Computed values

Calculations on P substituting for Te in PdTe2 (P-3m1) (1 in 18) with GGA-PBEsol yield a substitution energy of 0.80 eV.
Calculations on As substituting for S (site 2 of 5) in Hf2Sn2S5Se3 (Pm) (1 in 10) with rVV10 yield a substitution energy of 2.68 eV.
With OFR2, we obtain for silicon-site boron (B_Si) in orthorhombic Cu2ZnSiS2Se2 (No. 42) (substitution level 1/4) (remark: doubtful: it includes the strain energy of another functional's geometry) a substitution energy of 0.90 eV.
Calculations on nitrogen-site oxygen (O_N) in triclinic W2NCl8 (No. 2) (substitution level 1/4) with DFT-LDA (remark: doubtful: it includes the strain energy of another functional's geometry) yield a substitution energy of -1.80 eV.
With r²SCAN, we obtain for silicon-site nickel (Ni_Si) in CdSiP2 chalcopyrite (substitution level 1/8) a substitution energy of 2.00 eV.
Calculations on calcium-site nickel (Ni_Ca) in monoclinic calcium aluminum oxide (CaAl2O4) (No. 11) (substitution level 1/4) with r2SCAN+rVV10 yield a substitution energy of 5.99 eV.
Calculations on gallium-site cadmium (Cd_Ga) in cubic intermetallic Ir2ZnGa (No. 225) (substitution level 1/8) with mBEEF (remark: doubtful: it includes the strain energy of another functional's geometry) yield a substitution energy of 2.52 eV.
With GGA-PBEsol, we obtain for silver-site palladium (Pd_Ag) in tetragonal intermetallic MnAu2Ag (No. 119) (substitution level 1/9) a substitution energy of -0.65 eV.
Calculations on tellurium-site antimony (Sb_Te) (site 1 of 2) in rhombohedral In4Te2SeS (No. 160) (substitution level 1/8) with r2SCAN+D3(BJ) yield a substitution energy of 1.51 eV.
With r²SCAN, we obtain for germanium-site bromine (Br_Ge) in antifluorite Mg2Ge (No. 225) (substitution level 1/16) a substitution energy of 1.76 eV.
Calculations on vanadium-site gallium (Ga_V) in trigonal hafnium vanadium sulfide (HfVS4) (No. 164) (substitution level 1/6) with r2SCAN+D3(BJ) yield a substitution energy of 1.72 eV.
Calculations on aluminum-site antimony (Sb_Al) (next to 8 Al and 4 Ti) in r-TiAl2 (substitution level 1/16) with PET-OMat-S (machine-learned potential) yield a substitution energy of 1.23 eV.
With GGA-PBEsol, we obtain for hafnium-site tin (Sn_Hf) (15-fold site) in orthorhombic hafnium selenide (Hf3Se) (No. 63) (substitution level 1/18) (remark: doubtful) a substitution energy of 0.75 eV.
With PET-OMat-S (machine-learned potential), we obtain for manganese-site indium (In_Mn) in L12 MnNi3 (substitution level 1/8) a substitution energy of 0.48 eV.
With rVV10, we obtain for selenium-site chlorine (Cl_Se) (site 2 of 3) in monoclinic V2Sn2S5Se3 (No. 6) (substitution level 1/6) a substitution energy of -1.43 eV.
Calculations on indium-site magnesium (Mg_In) (site 2 of 5) in monoclinic In5GaP4Sb2 (No. 8) (substitution level 1/15) with PET-MAD-S 1.6+D3(BJ) (machine-learned potential) yield a substitution energy of -0.11 eV.
Calculations on Bi substituting for Pd in PdSnF6 (P-31c) (1 in 6) with r²SCAN (remark: doubtful) yield a substitution energy of -4.89 eV.
With GGA-PBEsol, we obtain for silicon-site vanadium (site 5 of 5) in triclinic CaSi2O5 (No. 2) (substitution level 1/8) a substitution energy of 2.22 eV.
With BEEF-vdW, we obtain for zinc-site copper (Cu_Zn) in orthorhombic Cd3ZnSSe3 (No. 38) (substitution level 1/4) (remark: doubtful: it includes the strain energy of another functional's geometry) a substitution energy of 1.68 eV.
With BLYP, we obtain for a substitutional titanium impurity (Ti_Ge) (site 2 of 2) in 4H-Ge (substitution level 1/32) (remark: doubtful: it includes the strain energy of another functional's geometry) a substitution energy of 0.83 eV.
With HSE, we obtain for Zn substituting for Al (site 1 of 3) in PtCuAl6 (Pmmm) (1 in 24) (remark: doubtful) a substitution energy of 0.30 eV.
Calculations on fluorine-site oxygen (O_F) in cubic rubidium calcium zinc fluoride (Rb2CaZnF6) (No. 225) (substitution level 1/24) with r²SCAN yield a substitution energy of 4.46 eV.
With GGA-PBEsol, we obtain for Li substituting for Mg in CaMgAg4 (F-43m) (1 in 4) a substitution energy of 0.07 eV.
With MACE-MPA-0 (machine-learned potential), we obtain for Zn substituting for Cu in LaCuCdAs2 (P3m1) (1 in 6) a substitution energy of -0.11 eV.